Computed values

Hf3Cu6Ga5 [Immm] by r2SCAN → ⟨q_Bader⟩(Hf) 1.60 e, ⟨q_Bader⟩(Cu) -0.49 e, ⟨q_Bader⟩(Ga) -0.38 e
Ni6GeSb [Pmm2] by r2SCAN → free-carrier plasma frequency 4.86 eV, root mean square (RMS) electron velocity on the Fermi surface 4.12 ×10⁵ m/s, electrical resistivity times electron MFP 8.91 ×10⁻¹⁶ Ω m², lowest plasma frequency ωp 4.07 eV, largest principal plasma frequency 5.49 eV, electrical resistivity times electron mean free path (ρ·λ) for transport along the best axis 6.93 ×10⁻¹⁶ Ω m²
TlGa2F9 [#150] by r2SCAN → calculated minimum direct band gap with spin-orbit coupling 3.99 eV
Li3CuAt4 [#121] by r2SCAN+rVV10 → mean atomic volume 33.8 Å3/atom
LiAuSb [#216] by r2SCAN → Fermi-level density of states g(EF) in the presence of SOC 0.40 per eV per atom
Sc3Ag2Zn3 [#189] by r2SCAN → E_f -0.21 eV/atom
CaB12H12 [C2/c] by r2SCAN → valence-band separation Ev1 − Ev2 0.00 eV
Cu(IO3)(OH) [Pnma] by HSE06 → calculated direct gap Eg^dir 4.10 eV, calculated fundamental gap including spin–orbit effects 4.07 eV
C13H14N2O2 [#2] by r2SCAN+rVV10 → N 2p PDOS per atom integrated over occupied states 3.2, barycentre of the filled part of the N 2p band referenced to the valence band edge Ev -3.80 eV
Ta2GaSb3 [#115] by r2SCAN → ⟨q_Bader⟩(Ta) 0.96 e, ⟨q_Bader⟩(Ga) -0.17 e, ⟨q_Bader⟩(Sb) -0.59 e
AgAuZnAl [#216] by r2SCAN → Ag 4d PDOS per atom integrated over occupied states 9.8, occupied Ag 4d band centre relative to EF -6.04 eV, Au 5d PDOS per atom integrated over occupied states 9.7, occupied Au 5d band centre relative to EF -5.83 eV, Zn 3d PDOS per atom integrated over occupied states 10, occupied Zn 3d band centre relative to EF -8.26 eV
C16H26N2S2 [#2] by r2SCAN+rVV10 → absolute value of eQV_zz/h at the sulfur nucleus 29.7 MHz, highest NQR transition frequency for S 16.4 MHz